Simulation summary

r2SCAN+rVV10 run on β-Si3N4(0001) with NH2 and NH coverages of 6.0 and 6.0 nm⁻², band of the scissor of NH2 bonded to Hf and Si (one mode per cell) at the reacting site before the step N-Hf(NH2)(NMe2)2* + NH3 → N-Hf(NH2)2(NMe2)* + HNMe2 (earlier: Hf(NMe2)4 binds at N-H and loses NMe2 as HNMe2, then NH3 replaces the grafted group's NMe2 with NH2, releasing HNMe2), 1.5 nm² cell (remark: such values missed their lab check in r2SCAN+rVV10) finished: ν̃_harm = 1577 cm^-1, harmonic frequency with H replaced by D = 1168 cm^-1